Compound	Symmetry	Case	Theory	Shortest Gd–Gd distance [angstrom]
GdTi7C8	Fmmm	short dopant–dopant distance	DFT-PBEsol	3.108